DFT results

Q: What does DFT-r2SCAN give for the (103) surface plane of Mg2CdZnS4 (No. 121)?
A: The surface energy is 0.74 J/m2.

Q: What does DFT-r2SCAN give for the (010) surface of Ba3SnO4 (Pmn21)?
A: The surface energy is 0.40 J/m2.